DFT results

crystal  space group  theory  remark  undoped thermopower at 600 K with ∇T along the direction of best electrical conduction [μV K⁻¹]  undoped thermopower at 900 K with ∇T along the direction of best electrical conduction [μV K⁻¹]  Seebeck coeff. (intrinsic, 2nd most conductive direction, 600 K) [μV K⁻¹]  Seebeck coeff. (intrinsic, 2nd most conductive direction, 900 K) [μV K⁻¹]  thermoelectric power of the undoped crystal along its least conducting principal axis at 600 K [μV K⁻¹]  thermoelectric power of the undoped crystal along its least conducting principal axis at 900 K [μV K⁻¹]
Ag2HgGeS4  Pc, #7  r²SCAN with spin–orbit coupling  The undoped crystal's own electrons and holes change the coefficient by 10 μV/K or more up to 10¹⁹ per cm³ at 900 K, and the second set's often at heavier doping and lower temperature too. Those values hang on the gap, and on giving electrons and holes the same relaxation time. r2SCAN usually makes a gap too narrow. HSE06 gives these bands a gap of 1.54 eV  -606  -408  -591  -406  -594  -410